With PBEsol, we obtain for BeZn3Se4 in No. 6 (+2.4% biaxial strain in the (010) plane) an energy relative to the unstrained cell of 9.617 meV/atom and a mean in-plane stress, positive in tension of 3.026 GPa.
Calculations on Cu2CdGeSe3Te in No. 8 (+1% uniaxial strain along [010]) with r²SCAN yield an energy relative to the unstrained cell of 0.496 meV/atom and a uniaxial stress, positive in tension of 0.650 GPa.
Calculations on B20 PtAl (+2.25% shear strain between [110] and [001]) with EAM (force field) yield an energy relative to the unstrained cell of 0.491 meV/atom and a shear stress of 0.471 GPa.
With vdW-DF-cx, we obtain for K2Na2OSe in No. 99 (+1.6% biaxial strain in the (100) plane) an energy relative to the unstrained cell of 1.984 meV/atom and a mean in-plane stress, positive in tension of 0.905 GPa.
Calculations on Li2MgCdBiSb in No. 25 (+3.6% shear strain between [001] and [100]) with PET-MAD-S 1.6 (machine-learned potential) yield an energy relative to the unstrained cell of 3.039 meV/atom and a shear stress of 1.057 GPa.
Calculations on Li3TaO4 in C2/m (-1% biaxial strain in the (001) plane) with PET-MAD-S 1.6 (machine-learned potential) yield an energy relative to the unstrained cell of 1.322 meV/atom and a mean in-plane stress, positive in tension of -2.330 GPa.
Calculations on In2BNP2 in No. 8 (-1.5% uniaxial strain along [001]) with r²SCAN yield an energy relative to the unstrained cell of 1.451 meV/atom and a uniaxial stress, positive in tension of -1.816 GPa.
Calculations on Ca2Au2AsP in No. 156 (+3.6% shear strain between [0001] and [11-20]) with CAM-B3LYP yield an energy relative to the unstrained cell of 2.295 meV/atom and a shear stress of 0.917 GPa.
With PBEsol, we obtain for Sr2HfO4 in No. 55 (-1.5% biaxial strain in the (001) plane) an energy relative to the unstrained cell of 5.140 meV/atom and a mean in-plane stress, positive in tension of -3.826 GPa.
With LDA, we obtain for stannous chloride in No. 12 (+2.4% biaxial strain in the (100) plane) an energy relative to the unstrained cell of 1.705 meV/atom and a mean in-plane stress, positive in tension of 0.454 GPa.
With r²SCAN, we obtain for ordered Mg0.75Zn0.25Se in No. 38 (-1% biaxial strain in the (010) plane) an energy relative to the unstrained cell of 1.321 meV/atom and a mean in-plane stress, positive in tension of -0.804 GPa.
Calculations on Na2Pb2S3 in C2/m (+0.75% uniaxial strain along [001]) with r²SCAN yield an energy relative to the unstrained cell of 0.146 meV/atom and a uniaxial stress, positive in tension of 0.220 GPa.
With PBEsol, we obtain for Mg2CdHgTe4 in No. 156 (+1% biaxial strain in the (0001) plane) an energy relative to the unstrained cell of 1.402 meV/atom and a mean in-plane stress, positive in tension of 0.659 GPa.
Calculations on Ag2Au in I4/mmm (+3% biaxial strain in the (001) plane) with PBEsol (remark: doubtful) yield an energy relative to the unstrained cell of 5.964 meV/atom.
Calculations on 3R-WS2 in R3m (+0.5% uniaxial strain along [11-20]) with rev-vdW-DF2 yield an energy relative to the unstrained cell of 0.285 meV/atom and a uniaxial stress, positive in tension of 1.116 GPa.
Calculations on ordered AlAs0.4Sb0.6 in No. 119 (-2% biaxial strain in the (001) plane) with MS0 yield an energy relative to the unstrained cell of 7.166 meV/atom and a mean in-plane stress, positive in tension of -2.157 GPa.
With r²SCAN, we obtain for ordered Sc0.75Al0.25N in No. 221 (-2.25% uniaxial strain along [001]) an energy relative to the unstrained cell of 6.949 meV/atom and a uniaxial stress, positive in tension of -9.211 GPa.
Calculations on In3Al2P2Sb3 in No. 160 (+3% uniaxial strain along [1-100], other dimensions held) with PBEsol yield an energy relative to the unstrained cell of 6.606 meV/atom and a uniaxial stress, positive in tension of 2.428 GPa.
With LDA, we obtain for InGaS2Se in No. 36 (-0.75% uniaxial strain along [010]) an energy relative to the unstrained cell of 0.143 meV/atom and a uniaxial stress, positive in tension of -0.283 GPa.
With TPSS, we obtain for L10 NiFe in No. 123 (-3% uniaxial strain along [100]) (remark: doubtful) an energy relative to the unstrained cell of 11.49 meV/atom.
With PET-MAD-S 1.6 (machine-learned potential), we obtain for RbRaF6 in No. 200 (-1% uniaxial strain along [001]) an energy relative to the unstrained cell of -0.498 meV/atom and a uniaxial stress, positive in tension of -0.069 GPa.
With AM05, we obtain for Mg2ZnO3 in No. 139 (+1.6% uniaxial strain along [001], other dimensions held) an energy relative to the unstrained cell of 1.991 meV/atom and a uniaxial stress, positive in tension of 3.961 GPa.
Calculations on Zn2SiGeSe6 in No. 146 (+1.5% uniaxial strain along [0001]) with rVV10 yield an energy relative to the unstrained cell of 0.550 meV/atom and a uniaxial stress, positive in tension of 0.499 GPa.
Calculations on In3GaAlN5 in No. 160 (+1.5% biaxial strain in the (10-10) plane) with PET-OMat-S (machine-learned potential) yield an energy relative to the unstrained cell of 5.175 meV/atom and a mean in-plane stress, positive in tension of 3.902 GPa.